First-principles data

formula & case & theory & remark & core-level Hf 4f7/2 binding energy (from the vacuum level of the adsorbate-free surface, calibrated to one measured line) [eV] \\
\hline
amine-functionalized monoclinic HfO$_2$(001) bearing 3.8 bridging NH$_2$ and 3.8 bridging OH groups per square nanometer & surface Hf atom (bonded to 5 O and N, and to O of the adsorbate; 1.2 Å below the adsorbate-free surface's top heavy atom) beside the adsorbed product of the step N-H* + MoO2Cl2 → N-MoO2Cl* + HCl, adsorption density 0.95 nm⁻² & PBEsol ΔSCF on r²SCAN+rVV10 geometries & its lab check passed, but had no case like this; the surface is metastable, as it has a lower form; its calibration, in a metal, may not carry over; the product may have lower forms; less sure for a transition metal in a compound & 20.13 \\